First-principles data

hydroxyl-terminated alpha-Al2O3(1-102) with 4.1 terminal and 4.1 bridging OH groups per square nanometer, C atom (in C3H9Si; bonded to 3 H and Si; one of 3 alike) of the adsorbed product of the step O-H* + SiMe3(NMe2) → O-SiMe3* + HNMe2, surface concentration Γ = 0.82 nm⁻² by r2SCAN on r2SCAN+rVV10 geometries (remark: the product may have lower forms) => Bader charge of C (ground state) -0.76 e, Bader charge of C (with the core hole, counting its charge) -1.41 e, adsorbate's gain of Bader electrons with the core hole (which overstates the charge transfer) 0.08
clean TiN(100) slab, C atom (bonded to 3 H and C) of intact adsorbed BuSH, surface concentration Γ = 0.86 nm⁻² by r2SCAN on r2SCAN+rVV10 geometries => Bader charge of C (ground state) 0.02 e
clean Ru(0001), C atom (in C4H12N2Ti; bonded to 3 H and N; one of 4 alike) of the adsorbed product of the step Ti(NMe2)3* → Ti(NMe2)2* + NMe2* (earlier: Ti(NMe2)4 dissociates at its bond to NMe2), surface concentration Γ = 0.99 nm⁻² by r2SCAN on r2SCAN+rVV10 geometries (remark: the product may have lower forms) => Bader charge of C (ground state) 0.30 e, Bader charge of C (with the core hole, counting its charge) -0.80 e, adsorbate's gain of Bader electrons with the core hole (which overstates the charge transfer) 0.63, range of the initial-state C 1s shifts over the like atoms (highest less lowest) 0.23 eV
gaseous tetrakis(tert-butoxo)zirconium (Zr(OtBu)4), C atom (bonded to O and 3 C; one of 4 alike), single molecule in vacuum by r2SCAN on r2SCAN+rVV10 geometries => Bader charge of C (ground state) 0.61 e, Bader charge of C (with the core hole, counting its charge) -0.51 e
p(2×2)-O/Ir(111) (0.25 ML, fcc hollow), C atom (in C5MoO5; bonded to O, and to 3 Ir of the surface) of reacted Mo(CO)6 (split into C5MoO5 (on Ir and O) and CO (on Ir)), surface concentration Γ = 0.98 nm⁻² by r2SCAN on r2SCAN+rVV10 geometries (remark: other products may be lower) => Bader charge of C (ground state) 0.59 e, Bader charge of C (with the core hole, counting its charge) -0.16 e, adsorbate's gain of Bader electrons with the core hole (which overstates the charge transfer) 1.25
α-cristobalite SiO2(101) surface with 4.9 single silanol groups per nm², C atom (in C6H6N; bonded to N and 2 C) of the adsorbed product of the step OH* + aniline → NHPh* + H2O, surface concentration Γ = 0.61 nm⁻² by r2SCAN on r2SCAN+rVV10 geometries (remark: the product may have lower forms) => Bader charge of C (ground state) 0.40 e, Bader charge of C (with the core hole, counting its charge) -0.82 e, adsorbate's gain of Bader electrons with the core hole (which overstates the charge transfer) 0.11
clean Mo(110), C atom (bonded to 2 H and 2 C) of intact adsorbed (2,4-dimethylpentadienyl)(ethylcyclopentadienyl)ruthenium, surface concentration Γ = 0.89 nm⁻² by r2SCAN on r2SCAN+rVV10 geometries (remark: partly dissociated, with a bond stretched by over 18%) => Bader charge of C (ground state) 0.09 e
bare β-Si3N4(0001), C atom (bonded to 2 C and O, and to N of the surface) of intact adsorbed acetylacetone (enol), coverage 0.67 per nm² by r2SCAN on r2SCAN+rVV10 geometries (remark: the surface is metastable, as it has a lower form; at best metastable, as a reacted form is lower) => Bader charge of C (ground state) 0.78 e, Bader charge of C (with the core hole, counting its charge) -0.26 e, adsorbate's gain of Bader electrons with the core hole (which overstates the charge transfer) 0.73
clean Pd(111), C atom (in C3H9Si; bonded to 3 H and Si; one of 3 alike) of the adsorbed product of the step SiMe3(NMe2) → SiMe3* + NMe2*, surface concentration Γ = 0.95 nm⁻² by r2SCAN on r2SCAN+rVV10 geometries (remark: the product may have lower forms) => Bader charge of C (ground state) -0.74 e, Bader charge of C (with the core hole, counting its charge) -1.40 e, adsorbate's gain of Bader electrons with the core hole (which overstates the charge transfer) 0.56
clean NiAl(110) slab, C atom (bonded to O and Cr, and to Ni of the surface; one of 2 alike) of intact adsorbed Cr(CO)6, surface concentration Γ = 1.08 nm⁻² by r2SCAN on r2SCAN+rVV10 geometries (remark: at best metastable, as a reacted form is lower) => Bader charge of C (ground state) 0.43 e, Bader charge of C (with the core hole, counting its charge) -0.30 e, adsorbate's gain of Bader electrons with the core hole (which overstates the charge transfer) 1.14
gaseous isopropanol (iPrOH), C atom (bonded to 3 H and C; one of 2 alike), single molecule in vacuum by r2SCAN on r2SCAN+rVV10 geometries => Bader charge of C (ground state) 0.06 e, Bader charge of C (with the core hole, counting its charge) -1.10 e, range of the initial-state C 1s shifts over the like atoms (highest less lowest) 0.18 eV
bare Si(100), with buckled dimers (p(2×2)), C atom (bonded to O and W, and to Si of the surface) of intact adsorbed W(CO)6, coverage 0.85 per nm² by r2SCAN on r2SCAN+rVV10 geometries (remark: at best metastable, as a reacted form is lower) => Bader charge of C (ground state) -0.13 e
clean Rh(111), C atom (in C2H6N; bonded to 3 H and N; one of 2 alike) of the adsorbed product of the step Hf(NMe2)4 → Hf(NMe2)3* + NMe2*, surface concentration Γ = 1.01 nm⁻² by r2SCAN on r2SCAN+rVV10 geometries (remark: the product may have lower forms) => Bader charge of C (ground state) 0.39 e, Bader charge of C (with the core hole, counting its charge) -0.78 e, adsorbate's gain of Bader electrons with the core hole (which overstates the charge transfer) 0.64, range of the initial-state C 1s shifts over the like atoms (highest less lowest) 0.15 eV
β-gallium(III) oxide, carbon substitutional on oxygen neighboring hydrogen at an interstitial site, charge +3, on the O site with 3 Ga at 1.84 to 1.94 Å, atom: C with 1 H at 1.09 Å, 2 O at 1.46 Å and 1 Ga at 2.00 Å, part of the defect by r²SCAN => Bader charge of C (ground state) 0.54 e
Si0.5Ge0.5(100)-(2×1), with one H on each dimer atom, C atom (in C12H15Ru; bonded to H and 2 C; one of 3 alike) of reacted (benzene)(1,3-cyclohexadiene)ruthenium (turned into C12H15Ru (with H from the slab, on Si)), coverage 0.82 per nm² by r2SCAN on r2SCAN+rVV10 geometries (remark: one random arrangement of the alloy; other products may be lower) => Bader charge of C (ground state) -0.10 e, range of the initial-state C 1s shifts over the like atoms (highest less lowest) 0.42 eV
4H-silicon carbide in P6_3mc, tungsten substitutional on silicon, 4H phase, q = +2, Si lattice site with 4 Si–C distances of 1.88–1.89 Å by r²SCAN => Bader charge of C (mean over 4 atoms 2.0 Å from the defect's centre) -2.26 e, Bader charge of C (one atom 3.1 Å from the defect's centre) -2.72 e, Bader charge of Si (mean over 9 atoms 3.1 Å from the defect's centre) 2.74 e, Bader charge of Si (one atom 3.2 Å from the defect's centre) 2.72 e